PBE+D3(BJ) run on GaInSe2 (space group R3m) finished: elastic stiffness c13 = 12.06 GPa, elastic stiffness c33 = 35.92 GPa, elastic stiffness c44 = 11.25 GPa, Poisson's ratio from the Hill-averaged bulk and shear moduli = 0.247
DFT (PBEsol) run on Al2NiRu (space group P4/mmm) finished: elastic stiffness c13 = 125.7 GPa, elastic stiffness c33 = 335.3 GPa, elastic stiffness c44 = 115.8 GPa, orientationally averaged unscreened plasma frequency = 5.061 eV, Drude ħω_p (ab-plane component) = 5.287 eV, intraband plasma frequency ωp (E ∥ c) = 4.575 eV
DFT (PBEsol) run on SeTeZn2 (space group R3m) finished: elastic stiffness c13 = 33.27 GPa, elastic stiffness c33 = 104.4 GPa, elastic stiffness c44 = 22.56 GPa, Poisson's ratio from the Hill-averaged bulk and shear moduli = 0.300, vL (polycrystal) = 4.032 km/s, S-wave velocity of the polycrystalline material = 2.155 km/s
DFT-LDA run on AlAu (space group R-3m) finished: elastic stiffness c13 = 131.7 GPa, elastic stiffness c33 = 265.9 GPa, elastic stiffness c44 = 61.21 GPa, Poisson's ratio from the Hill-averaged bulk and shear moduli = 0.400